{"compound": "4H-SiC", "space_group": "P63mc", "system": "Mn on Si's site, 4H polytype, charge 0, spin 3/2, on the hexagonal site of Si, about C3v symmetry, nucleus: C with 4 Si at 1.87 to 1.89 Å, 4.76 Å from the atom with the most spin, mean of 3 alike", "method": "PBEsol on HSE06 geometries", "remark": "may be spin-contaminated", "A_iso(¹³C) [MHz]": 2.25, "anisotropic ¹³C HFC A_aniso (A∥ = A_iso + 2A_aniso) [MHz]": 0.37, "atomic spin population (Voronoi partitioning) [electrons]": 0.008}
{"compound": "cubic diamond (carbon)", "system": "N on a lattice site, charge 0, spin 1/2, about C3v symmetry, nucleus: C with 4 C at 1.48 to 1.54 Å, 1.48 Å from the atom with the most spin, mean of 3 alike", "method": "PBEsol on HSE06 geometries", "A_iso(¹³C) [MHz]": -16.4, "anisotropic ¹³C HFC A_aniso (A∥ = A_iso + 2A_aniso) [MHz]": 1.05, "atomic spin population (Voronoi partitioning) [electrons]": 0.004}